Calculated properties

Crystal; System; Theory; Remark; Average bond length d_avg in cation layer 7 counted from the face on the positive side of the polarization [Å]; Average bond length d_avg in cation layer 8 counted from the face on the positive side of the polarization [Å]
a free-standing (101) film of 8 cation layers cut from polar orthorhombic (Pca21) HfO2; polar axis c, at -1.5% biaxial strain, bare; r²SCAN+rVV10; "not checked against measurements; it may have no barrier to the lower form; only metastable"; 2.094; 2.063